Formula, Symmetry, Functional, Result
BeB2O4, P21/c, r²SCAN, "lattice thermal conductivity along the a axis at 300 K from the Boltzmann transport equation with r2SCAN 91.75 W/(m K); κL along b at 300 K (r2SCAN, phonon BTE) 102.35 W/(m K); c-axis lattice thermal conductivity at 300 K from the Boltzmann transport equation with r2SCAN 132.40 W/(m K); κ-weighted median phonon MFP (r2SCAN, BTE, 300 K) 189.5 nm; isotropic average of the lattice thermal conductivity tensor at 300 K without isotopic disorder (phonon Boltzmann equation, r2SCAN meta-GGA) 111.26 W/(m K); four-phonon (4ph) share of scattering among the phonons responsible for heat transport at 300 K from the Peierls–Boltzmann equation in r2SCAN 1.3 %"
CsCuGeSe3, P2221, HSE06, enthalpy of formation -0.61 eV atom⁻¹
Na3Mg6Sc(PO4)6, R-3c, r²SCAN, enthalpy of formation -2.78 eV atom⁻¹
InSbTe3, R3m, r2SCAN+rVV10, enthalpy of formation -0.26 eV atom⁻¹
GeRe2O6, Pbcn, HSE06, calculated electronic band gap 1.55 eV
zinc-blende magnesium telluride, -, "r2SCAN+rVV10, Reuss's bound at 300 K", bulk modulus (Reuss bound) at 300 K calculated with r²SCAN 37.8 GPa
hexagonal Bi2Ge2Te5, P-3m1, rev-vdW-DF2, net magnetization 0.00 μB per atom
Y3Cu2Al7, R-3m, r²SCAN, rigidity modulus 72 GPa; elastic modulus 172 GPa